Calculations on an Al atom (bonded to 3 O at 1.68 to 1.73 Å; 2.0 Å from the defect's centre; 4.6 Å into the amorphous Al2O3 from the interface at the Ga face (0001) of GaN) at an O vacancy (charge +2; 4.8 Å into the amorphous Al2O3 from the interface at the Ga face (0001) of GaN) in a stack of Al2O3 on GaN(0001) with HSE06 (remark: one small model of the interface; the glass has partly ordered; includes a wider rearrangement of the stack) yield a ground-state IAO charge of Al of 1.46 e.

With optB88-vdW//PBE0-D3(BJ), we obtain for the gas-phase reaction Ta(N(CH3)2)5 → Ta(N(CH3)2)4 + N(CH3)2 (remark: not checked against measurements) a reaction enthalpy at 298 K of 291.3 kJ/mol.

With RPBE + transition-state theory with r²SCAN vibrations, we obtain for Cu3Al (space group Pmmn) (stoichiometric crystal, with the a axis shorter than b) (remark: the same calculation in r2SCAN missed its lab check on diffusion in compounds; leaves out a mechanism that could be faster; a lower path may exist) an Ea(Df.u., ∥ c, 300 °C) for net transport of whole formula units, non-tracer of 1.88 eV, a log10 of the mass-transport (not tracer) diffusion coefficient of whole formula units in cm²/s at 100 °C along the c axis of -26.5, a log10 of the mass-transport (not tracer) diffusion coefficient of whole formula units in cm²/s at 300 °C along the c axis of -17.6 and a log10 of the mass-transport (not tracer) diffusion coefficient of whole formula units in cm²/s at 400 °C along the c axis of -15.1.

With r²SCAN, we obtain for glide by [100] on the (010) slip plane of orthorhombic zirconium silicide ZrSi2 (space group Cmcm, No. 63) (between atomic planes 1.54 Å apart, axes c < a < b) a modulus of the Burgers vector for this slip of 3.688 Å.

With transition-state theory on optB88-vdW//r²SCAN+rVV10 (no better than guessing on published processes), we obtain for the initial uptake of triethylaluminium after the inhibitor (dimethylamino)trimethylsilane (100 Pa; a full layer wherever it stays) on bare Ru(0001) versus amorphous SiO2 with 4.1 OH per nm² (precursor at 10 Pa) (remark: r2SCAN+rVV10 missed its lab check on sticking probabilities; first steps on ideal surfaces, not a film's selectivity; one patch of a glass that a learned potential made; the limits are for a further step that takes 1 s or no time; the slab has a lower form; this approach missed its lab check on selectivity; uptake on Ru(0001) is rough; uptake on SiO2 may be too high) a log10 uptake-rate ratio, Ru(0001) over SiO2, at 250 °C (lower bound) of 8.1 and an upper bound on log10 of the uptake-rate ratio, Ru(0001) to SiO2, at 250 °C of 10.8.

With r²SCAN+rVV10, we obtain for one NO molecule in hydrogenated amorphous silicon carbonitride (SiCN:H) with 21% H (modelled as Si46N32C26H28) (at one cell's lowest site, centred 2.41 Å from the nearest atom of the undisturbed glass, closest contact N to H 2.19 Å, at rest) (remark: the glass is a bond-switching model; the search can miss sites where the gas takes an electron or reacts; for the intact gas, which may also react with the glass) a rigid-host harmonic ω_max of the guest of 1950 cm-1, a harmonic vibrational frequency of the guest's 2nd highest mode with the glass atoms frozen of 150 cm-1, a 3rd highest guest harmonic frequency in the frozen-host approximation of 110 cm-1, a harmonic wavenumber ν̃ of the 4th highest guest mode in a rigid glass matrix of 100 cm-1, a harmonic wavenumber ν̃ of the 5th highest guest mode in a rigid glass matrix of 60 cm-1 and a harmonic wavenumber ν̃ of the 6th highest guest mode in a rigid glass matrix of 50 cm-1.

Calculations on interstitial W in 4H-SiC (space group P63mc, No. 186) (4H polytype, neutral) with HSE06 (remark: from a small supercell, whose images affect the defect strongly) yield a 4th to 6th shortest W–Si interatomic distance of 2.45 Å and a radial spring constant between tungsten and the 4th to 6th closest silicon atoms of 5.1 eV/Å².

Calculations on a Zn atom (neighbours O at 1.97, 1.98, 2.04 and 2.11 Å; H at 1.69 Å; nearest metal Zn at 2.93 Å; 1.69 Å from the defect) at interstitial H (charge 0; as H on metal; nearest metals Zn at 1.7 Å, In at 2.2 Å, Zn at 2.5 Å, Ga at 2.8 Å and In at 3.1 Å) in low-density amorphous InGaZnO4 (5.24 g/cm³) with HSE06 on r²SCAN geometries (remark: a learned potential made the glass; the structure isn't a minimum in HSE06; this form is never the stable one in HSE06) yield a s-like net spin within the atom's PAW radius of -0.013 electrons, an α minus β p-electron population in the atom's PAW sphere of -0.002 electrons and an atomic d spin population ρd within the PAW radius of 0.084 electrons.

Calculations on a surface O atom (bonded to H and Si, and to Hf of the adsorbate; level with the adsorbate-free surface's top heavy atom) beside the adsorbed product of the step O-Hf(NEtMe)3* + O3 → O-Hf(NEtMe)2(NMeCHMe-OOOH)* (earlier: Hf(NEtMe)4 binds at O-H and loses NEtMe as HNEtMe) on α-cristobalite SiO2(101) slab with single (Q3) silanols at a coverage of 4.9 nm⁻² (coverage 0.61 per nm²) with r²SCAN on r²SCAN+rVV10 geometries (remark: the product may have lower forms) yield a Bader charge on O in the ground state of -1.48 e and a Bader atomic charge q(O) in the core-hole final state, hole charge counted of -0.92 e.

Calculations on the reaction O-H* + HfCl4 → O-HfCl3* + HCl at a full inhibitor layer of 3-hexyne (bound by hexyne + H* → C6H11*; 2.7 per nm²), less one molecule per cell, on non-crystalline TiO2 with 4.1 surface OH groups per square nanometer (1.46 nm² cell) with HSE06-D3(BJ)//r²SCAN+rVV10 (remark: not checked against measurements; one patch of a glass that a learned potential made; the separated products may be too high) yield a ΔE_rxn (separated reactants → separated products) of -0.90 eV.

With r²SCAN with HSE06 band edges, we obtain for an As atom occupying a Dy lattice site in cubic Dy2O3 (on the 8a site with 6 O neighbours at a mean 2.28 Å) (remark: the host's gap may be too narrow; 4f levels left out) a transition level ε(+2/0) measured from the VBM of 2.46 eV, a transition level ε(+2/0) measured down from the CBM of 2.99 eV, a transition level ε(0/−2) measured from the VBM of 4.37 eV and a transition level ε(0/−2) measured down from the CBM of 1.08 eV.

With HISS + one-dimensional multiphonon theory with HSE06 coupling, we obtain for interstitial Ti in β-Si3N4 (net spin 2 μB at charge 0 and 1 μB at charge -1, in a metastable form at charge -1) (remark: one charge is never the lowest (negative U); such values missed their lab check badly, and real capture can be far faster) a direct NMP electron capture cross section, 300 K, charge state 0 of 1.7e-17 cm².

Calculations on La,Sc-codoped polar orthorhombic (Pca2_1) Hf0.5Zr0.5O2 with La on 3.12% and Sc on 3.12% of the cation sites and compensating vacancies on 1.56% of the O sites (stress-free, one quasi-random Hf15Zr15LaScO63 cell, uniform polarization reversal with the polar and spacer layers swapping roles) with r²SCAN+rVV10 (remark: another path to the same state is lower) yield a V/N_cation at the transition state of 35.96 Å3 and a calculated bandgap (at the transition state) of 3.97 eV.

Calculations on interstitial B in wurtzite GaN (space group P63mc) (charge +3) with r²SCAN + T-matrix (remark: not checked against measurements; the defect's scattering is probably a little low; a weak resonance can come from the cell's size) yield a phonon frequency at the scattering resonance of 2.3 THz.

With PBEsol on r²SCAN+rVV10 geometries, we obtain for Sr-doped 180° (100) domain wall (Sr on the Hf site) in the polar orthorhombic Pca2_1 phase of HfO2 (with the tetragonal pattern kept and the polar layers in register, charge -2, defect at (0, 0, 0) of the non-polar parent's cell, one defect per 51 Å² of wall, wall moving with oxygen staying in its cation tetrahedron) (remark: not checked against measurements; depends on the cell's width) a pristine-wall migration barrier for the same area of wall of 0.321 eV.

Calculations on an In atom (bonded to 6 O; 3.77 Å from the defect) at an O vacancy (charge +2; the missing O was bonded to 2 In and 2 Zn; nearest metals In at 2.2 Å, In at 2.3 Å, Zn at 2.4 Å, Zn at 2.8 Å and Zn at 3.0 Å) in amorphous In-Ga-Zn oxide (In:Ga:Zn = 3:1:1) with HSE06 on r²SCAN geometries (remark: such values missed their lab check, which had only other elements; a learned potential made the glass) yield a QCC C_Q for In-115 of -258 MHz.

With ωB97M(2) with measured sublimation enthalpies and rev-vdW-DF2's formation energy of the solid, we obtain for the reaction 6 Al(CH3CH(CH2)CH3)3(g) + Ru(C6H6)(chd)(g) → RuAl6(s) + chd(g) + C6H6(g) + 17/2 CH3CH(CH3)CH3(g) + 19/2 CH3C(CH2)CH3(g) + 1/2 H2(g) (chd: 1,3-cyclohexadiene) (remark: the same calculation in ωB97M-V missed its lab check) a reaction enthalpy at 298 K of -1.09 eV.

With RPBE//rev-vdW-DF2, we obtain for N(CH3)2 transfer from adsorbed Al(N(CH3)2)(Cp) to the Al/Co-terminated CoAl(110) surface leaving adsorbed Al(Cp) an Ea from the adsorbed reactant of 0.94 eV.

With ωB97X-D3(BJ), we obtain for gaseous AlCl2(OPh)⁻ (doublet, anion of: dichloro(phenoxo)aluminium) an Al Hirshfeld charge of 0.19 e, a Hirshfeld atomic charge of each Cl of -0.35 e, a Hirshfeld charge on the phenoxo ligand of -0.49 e, a Hirshfeld spin density on Al of 0.79, a Hirshfeld spin density on each chlorine atom of 0.08 and a Hirshfeld spin population on the phenoxo ligand of 0.05.

With rev-vdW-DF2, we obtain for the MoCl2* + H* → MoCl* + HCl* step on the (321) surface of Mo (remark: this method missed its lab check; the barrier may be far too high, as the path may not begin at the reactant's lowest pose; probably too high; only an estimate, as no saddle converged) an Ea relative to separately adsorbed reactants of 2.75 eV.

Calculations on [Zn(C2H7NO)(H2O)4]²⁺ + C2H7NO = [Zn(C2H7NO)2(H2O)2]²⁺ + 2 H2O (aqueous) (ligand, in any protonation state: ethanolamine) with ωB97M-V/SMD//B3LYP-D4 with no outer waters (remark: this method missed its lab check; the method's mean absolute error on like measurements is 8.1 log units) yield a common logarithm of the equilibrium binding constant at 25 °C of 5.8 and a standard Gibbs energy of reaction (ΔrG°) at 25 °C of -33.2 kJ/mol.

With LC-ωPBE-D3(BJ)/SMD//B3LYP-D4 with no outer waters, we obtain for the aqueous conversion of [Cu(C6H4NO2)(H2O)4]⁺ (octahedral, doublet, ligand bound by 1 carboxyl O and 1 ring N) to [Cu(C6H4NO2)(H2O)3]⁺ (square pyramidal, doublet, ligand bound by 1 carboxyl O and 1 ring N) (balanced by liquid water; ligand, in any protonation state: picolinate) (remark: not checked against measurements) a ΔG°(25 °C) of -7.3 kJ/mol.

Calculations on the (21-30)-plane 180° domain wall of wz-AgI (an IDB* with a kink every 2½ cells, whose step moves those kinks) with r²SCAN+rVV10 (remark: not checked against measurements; a lower form on the path isn't counted) yield a domain wall energy of -9.7 mJ/m².

With rev-vdW-DF2, we obtain for adsorbed CH on the (111) surface of copper (0.9 nm² cell) (remark: the surface itself rearranges) a work function at an adsorbate density of 6.7 nm⁻² of 4.35 eV, a Bader net charge per adsorbed species (mean) at 6.7/nm² of -0.64 e, a work function at an adsorbate density of 10.0 nm⁻² of 4.09 eV and a Bader net charge per adsorbed species (mean) at 10.0/nm² of -0.55 e.